- FeCrO2(OH)2 in P2_1, No. 4: r²SCAN+U formation energy -1.70 eV per atom
- MnCo2B in Pnma, No. 62, transition: Curie: PBE force theorem, mean field mean-field Curie temperature by the force theorem 1125 K
- LiLuO2 in P2_1/c, No. 14: HSE06 hybrid DFT formation energy -2.98 eV per atom
- Zr3Al3C5 in P-6m2, No. 187: r2SCAN meta-GGA bulk modulus 204 GPa [expt.: Zr3Al3C5 (P63/mmc): bulk modulus = 202 GPa (ceramic)]
- Th2NiTe in Pnma, No. 62: DFT (PBE) volume 25.8 Å³ per atom
- Rb3Fe4F13 in I4/mmm: r2SCAN meta-GGA density 4.33 g/cm³, cohesive energy 4.27 eV/atom, states at Fermi level 0.42 per eV per atom
- Mn3O2(PO4)2 in P-1, No. 2: r²SCAN+U volume 10.9 Å³ per atom
- La2AlO3N in I4mm, No. 107: r²SCAN+D4 density 6.76 g/cm³, energy above competing phases 40 meV/atom
- Li3B2Cl9 in P21: r2SCAN meta-GGA volume 22.9 Å³ per atom
- CoZrSe2I2 in P-3m1: r²SCAN+rVV10 volume 27.8 Å³ per atom
- Mn4SnSb3 in P63/mmc: r2SCAN meta-GGA density 6.83 g/cm³, energy above competing phases 7 meV/atom, cohesive energy 3.16 eV/atom, states at Fermi level 0.41 per eV per atom
- NiPdHg4 in P4/mmm: r2SCAN meta-GGA volume 20.8 Å³ per atom